1. InGaZnO4:Zr (R3m, 25% substitution on the Ga site, [Zr] = 3.1×10²¹ cm⁻³), ordered uncharged dopants in a crystal with separate gallium and zinc layers, r2SCAN-optimized lattice of the undoped material, spin-orbit effects ignored: DFT-r2SCAN (remark: the same calculation in HSE06 missed its lab check) calculated Δ(E_C − E_V) on doping for the host-like band edges 0.211 eV
2. InGaZnO4:Nb (R3m, 11.1% substitution on the In site, [Nb] = 1.4×10²¹ cm⁻³), crystal with separate Ga and Zn layers, neutral dopants in a periodic supercell, undoped r2SCAN lattice parameters, C_s site symmetry, without SOC: LAK on r2SCAN geometries (remark: the same calculation in HSE06 missed its lab check; another form is close in energy, and other methods may prefer it) calculated Δ(E_C − E_V) on doping for the host-like band edges 0.019 eV
3. In2O3 (Ia-3) doped on In sites at an atomic ratio Tl/(Tl + In) = 6.25% (1.9×10²¹ cm⁻³), periodically repeated neutral dopants, site with 6 O neighbors and point symmetry 2, r2SCAN lattice constants of the pristine host, no SOC: LAK on r2SCAN geometries (remark: the same calculation in HSE06 missed its lab check; another form is close in energy, and other methods may prefer it; other states lie between the host-like edges) calculated Δ(E_C − E_V) on doping for the host-like band edges -0.159 eV
4. c-Ge (Fd-3m) at a substitutional P doping level of 3.4×10²⁰ cm⁻³ (atomic fraction 0.781%), periodic dopants in charge state q = 0, undoped lattice parameters from r2SCAN, w/o SOC, CB edge taken as E_c(L): TASK on r2SCAN geometries (remark: the same calculation in HSE06 missed its lab check; the band edge that is followed isn't the host's outermost in this method) calculated Δ(E_C − E_V) on doping for the host-like band edges -0.031 eV
5. P42/mnm SnO2 with [As_Sn] = 1.1×10²¹ cm⁻³ (4.17% of Sn sites), neutral dopants in a periodic supercell, undoped r2SCAN lattice parameters, without SOC: DFT-r2SCAN (remark: the same calculation in HSE06 missed its lab check) calculated Δ(E_C − E_V) on doping for the host-like band edges -0.333 eV
6. Sb-doped 3C-SiC (F-43m) with 3.7% of the Si sites substituted (1.8×10²¹ cm⁻³), neutral dopants in a periodic supercell, undoped r2SCAN lattice parameters, without SOC: TASK on r2SCAN geometries (remark: the same calculation in HSE06 missed its lab check) calculated Δ(E_C − E_V) on doping for the host-like band edges -0.068 eV
7. β-Ga2O3 (C2/m) containing Cl_O defects at 6.3×10²⁰ cm⁻³ (1.11% of all O sites), periodic array of neutral dopants, site beside 3 Ga (1 of them tetrahedral), at the undoped r2SCAN lattice, no spin-orbit coupling: LAK on r2SCAN geometries (remark: the same calculation in HSE06 missed its lab check) calculated Δ(E_C − E_V) on doping for the host-like band edges 0.007 eV
8. Cd-substituted ZnO (P63mc, Zn-site dopant fraction 2.78%, dopant concentration 1.2×10²¹ cm⁻³), neutral dopants in a periodic supercell, undoped r2SCAN lattice parameters, without SOC: HSE06 on r2SCAN geometries (remark: this method missed its lab check) calculated Δ(E_C − E_V) on doping for the host-like band edges -0.058 eV